Calculated properties

Calculations on ordered In₀.₅Al₀.₅N in R3̄m with DFT (LDA) yield a c33 of 491.7 GPa, a c44 of 127.7 GPa, a Poisson's ratio from the Hill-averaged bulk and shear moduli of 0.241, a longitudinal wave velocity of the polycrystalline aggregate of 7.707 km/s, a transverse sound velocity v_t of the polycrystalline aggregate of 4.504 km/s and a Debye temperature Θ_D from the average sound velocity of 684.8 K.
In experiments on GaP (F-43m), the density is 4130 kg/m³ (cubic -43m) and a = 5.451 Å (zincblende, 298 K). Calculations on zinc-blende GaP in F4̄3m with DFT (PBE) yield a theoretical density of 3.997 g/cc, a nearest-neighbor distance averaged over all atoms of 2.386 Å, a lattice parameter along the a axis of 5.511 Å and a mean distance d_avg of the 4 nearest atoms from the P site of 2.386 Å.
With r²SCAN+D3(BJ), we obtain for PtS₆Se₂Sn₃ in Cm (under 1 GPa pressure) a computed minimum vertical band gap of 0.976 eV.
Calculations on ordered W₀.₂₅Mo₀.₇₅Te₂ in Imm2 (+0.5% [001] uniaxial strain) with optB88-vdW yield a computed minimum vertical band gap of 0.934 eV.
With GW (G₀W₀@PBE), we obtain for InScAsCl in R3m (at 8 GPa) a computed E_g of 1.28 eV.
Calculations on Y6AlN7 in C2/m with DFT (PBE) yield a formation energy per atom of -1.48 eV per atom.
With DFT (PBEsol), we obtain for BGaN₂ in R3m (under 20 GPa pressure) a m_e* of 0.42 m0.
Calculations on Al₂InP₃ in P3m1 (biaxially strained by -1.2% in the (0001) plane) with GFN1-xTB (tight binding) yield a volume of 22.7 Å^3/atom.
Calculations on CaCdF4 in R-3m (+0.75% biaxial strain in the (10-10) plane) with DFT (LDA) yield a volume of 12.5 Å^3/atom.
With DFT (PBE), we obtain for silver subfluoride (Ag₂F) a D(E) averaged from about 0.2 eV below to about 0.2 eV above E_F of 0.128 states/eV per atom.
Calculations on CuZr₂ in I4/mcm with DFT (PBE) yield a D(E) averaged from about 0.2 eV below to about 0.2 eV above E_F of 1.268 states/eV per atom.
With DFT (PBEsol), we obtain for C₂TaV in I4₁/amd (+1% [100] uniaxial strain) a computed E_g of 0.00 eV.